{"compound": "amorphous oxide of In and Ga in the atomic ratio 2:1", "system": "O atom (bonded to 2 In and 1 Ga; 3.19 Å from the defect) at interstitial H (charge -1; as H on metal; nearest metals In at 1.9 Å, In at 1.9 Å, Ga at 2.6 Å, In at 3.2 Å and Ga at 3.3 Å)", "method": "r2SCAN meta-GGA", "remark": "not checked against measurements; a learned potential made the glass; usually not the lowest form at this charge; includes a lasting rearrangement of the glass; without the cell's charged background, about 0.2 eV higher per unit of positive charge; with the core hole its sign may differ", "initial-state O 1s binding energy relative to the average for oxygen in the defect-free film [eV]": -0.49, "initial-state contribution to the O 1s binding energy shift, referenced to the same atom with no defect present [eV]": -0.09}